| Formula | Space group | Theory | Shear modulus G [GPa] | Young modulus [GPa] |
|---|---|---|---|---|
| SrPdSn3 | I4mm | DFT-PBEsol | 19 | 52.2 |